{"formula": "clean NiAl(110) surface", "case": "surface Ni atom (bonded to 6 Al and 4 Ni, and to Si of the adsorbate; 0.1 Å below the adsorbate-free surface's top heavy atom) beside reacted SiCl4 (split into Cl3Si (on Al and Ni) and Cl (on Al and Ni)), adsorbed at an areal density of 1.08/nm²", "xc": "r2SCAN+rVV10", "remark": "other products may be lower", "shortest Ni–Al bond [Å]": 2.42, "distance from Ni to its farthest bonded Al neighbor [Å]": 2.50, "length of the shortest nickel–nickel bond [Å]": 2.80, "longest Ni–Ni bond length [Å]": 2.97, "Ni–Si(ads) bond length [Å]": 2.18}